- rhombohedral manganese fluorosilicate (MnSiF6) in R-3: DFT-HSE06 calculated min. direct gap 6.87 eV, density 3.17 g/cm³, formation energy ΔE_cp relative to the most competing phases -36 meV/atom
- hexagonal niobium disilicide, (10-10) slab: DFT (LDA) surface energy per unit area 2.53 J/m2
- tetragonal hafnium silicate (HfSiO4) in I4_1/amd: DD-r2SCANH with spin-orbit coupling calculated bandgap 8.62 eV; vs lab value: HfSiO4 (amorphous): band gap 6.0 eV
- monoclinic ZnAg2SiTe2Se2 in C2: r2SCAN+rVV10 enthalpy of formation -0.28 eV per atom
- rhombohedral Sc8C3OS4 in R-3m: r2SCAN+rVV10 calculated bandgap 0.00 eV
- rhombohedral ordered Zr0.75Ti0.25N in R-3m: r2SCAN+rVV10 density 6.90 g/cm³, formation energy ΔE_cp relative to the most competing phases 48 meV/atom, atomisation energy per atom 7.24 eV per atom, total density of states (TDOS) at E_F 0.34 per eV per atom
- chalcopyrite copper aluminum ditelluride: HSE06 with spin-orbit coupling where it matters, at 300 K HSE06 hole DOS mass 0.53 m_0
- tetragonal Bi6AcSr in P4/mmm: r2SCAN+rVV10 degree of elongation of the equilibrium particle shape 1, Wulff shape flatness 1.02, relative area of the most exposed facet family in the Wulff construction 35 %, weighted surface energy of the Wulff shape 0.618 J/m2, energy of formation of a 5 nm nanocrystal -0.418 eV per atom, sphericity of the Wulff shape 0.96